{"compound": "electron-induced heterolytic cleavage CrO₂I₂ → CrOI₂⁺ + O⁻ in the gas phase", "method": "r2SCAN-D4//ωB97X-D3(BJ)", "remark": "not checked against measurements; the double hybrid and the other functionals disagree; a ground state's spin is unsure", "thermochemical threshold energy at 0 K [eV]": 12.85}
{"compound": "gas-phase dissociative ionization e⁻ + GaMe2(GeH3) → GaMe2 + GeH3⁺ + 2 e⁻", "method": "r2SCAN-D4//ωB97X-D3(BJ)", "remark": "not checked against measurements", "thermochemical threshold energy at 0 K [eV]": 10.92}